Simulation summary

We ran vdW-DF3-opt2 on triclinic GaCsTe2 (P-1) and found that its orientationally averaged effective hole mass (harmonic average) is 0.619 mₑ and its ΔE (vs. C2/c phase) is 1.87 meV/atom.
We ran r2SCAN+rVV10 on monoclinic WMgSe4 (C2/c) (remark: doubtful: the gap is so narrow that the bands may be inverted) and found that its orientationally averaged effective hole mass (harmonic average) is 0.248 mₑ.
We ran HISS on orthorhombic Al6Mn3VNb2 (Imm2) (remark: doubtful) and found that its orientationally averaged effective hole mass (harmonic average) is 0.251 mₑ.
We ran PBEsol on orthorhombic ZnHgMgS3 (Pmm2) and found that its orientationally averaged effective hole mass (harmonic average) is 0.412 mₑ, its polycrystalline shear modulus in the Voigt-Reuss-Hill approximation is 20.99 GPa, its polycrystalline Young's modulus (Hill) is 56.84 GPa, its isotropic Poisson ratio (VRH) is 0.354 and its longitudinal sound velocity vl (polycrystalline) is 4.392 km s⁻¹.
We ran rMGGAC on trigonal Hg2CdSTe2 (P3m1) and found that its orientationally averaged effective hole mass (harmonic average) is 0.181 mₑ.
When rhombohedral AlLaPAs (R3m) is calculated with r2SCAN (remark: doubtful), the orientationally averaged effective hole mass (harmonic average) is 1.059 mₑ.
When SrInClBr2 (P21/m) is calculated with PBEsol (remark: doubtful: two programs disagree under PBEsol), the orientationally averaged effective hole mass (harmonic average) is 4.343 mₑ.
When monoclinic ordered PbSe0.75S0.25 (Cm) is calculated with PBEsol (remark: doubtful), the orientationally averaged effective hole mass (harmonic average) is 0.781 mₑ.
We ran optB88-vdW on rhombohedral Zn2CdBeS4 (R3m) and found that its orientationally averaged effective hole mass (harmonic average) is 0.530 mₑ.
We ran N12 on Cs3AuCl2 (I4/mmm) and found that its orientationally averaged effective hole mass (harmonic average) is 0.816 mₑ.
When monoclinic HgZnMgO3 (P2/m) is calculated with PBEsol (remark: doubtful), the orientationally averaged effective hole mass (harmonic average) is 1.113 mₑ.
We ran r2SCAN+D3(BJ) on monoclinic P2Se (P2_1/m) and found that its orientationally averaged effective hole mass (harmonic average) is 0.373 mₑ.
When monoclinic ordered PtAs0.5P1.5 (P2_1) is calculated with v2-sregTM, the orientationally averaged effective hole mass (harmonic average) is 0.213 mₑ.
We ran r2SCAN on orthorhombic In5Sb3Te3 (Pmm2) (remark: doubtful: the gap is so narrow that the bands may be inverted) and found that its orientationally averaged effective hole mass (harmonic average) is 0.370 mₑ.
We ran LAK on KLiMgTe2 (P3m1) and found that its orientationally averaged effective hole mass (harmonic average) is 0.742 mₑ.
We ran rVV10 on PCl3 (P-1) (remark: doubtful) and found that its orientationally averaged effective hole mass (harmonic average) is 1.552 mₑ.
When cubic PbZr3Ca4O12 (Im-3m) is calculated with r2SCAN+rVV10, the orientationally averaged effective hole mass (harmonic average) is 1.286 mₑ.
We ran r2SCAN on monoclinic PbAgCl3 (Pm) (remark: doubtful) and found that its orientationally averaged effective hole mass (harmonic average) is 1.335 mₑ.
We ran HISS+SOC on trigonal Ta3NaRb2O9 (P-3m1) (remark: doubtful) and found that its orientationally averaged effective hole mass (harmonic average) is 1.328 mₑ.
We ran r2SCAN on tetragonal BeCa3N2O (P4/mmm) and found that its orientationally averaged effective hole mass (harmonic average) is 0.754 mₑ.
When tetragonal ZnBaSi2N4 (I-4) is calculated with PBEsol, the orientationally averaged effective hole mass (harmonic average) is 1.295 mₑ.
When NaLaRuH6 (F-43m) is calculated with LDA, the orientationally averaged effective hole mass (harmonic average) is 2.858 mₑ.
When trigonal AlLiRb2F6 (P-3m1) is calculated with PBEsol, the orientationally averaged effective hole mass (harmonic average) is 6.651 mₑ, the polycrystalline shear modulus in the Voigt-Reuss-Hill approximation is 8.93 GPa, the polycrystalline Young's modulus (Hill) is 23.92 GPa, the second-order elastic constant C11 is 49.28 GPa and the second-order elastic constant C12 is 17.64 GPa.
When CsRbS (R-3m) is calculated with r2SCAN (remark: doubtful), the orientationally averaged effective hole mass (harmonic average) is 2.778 mₑ.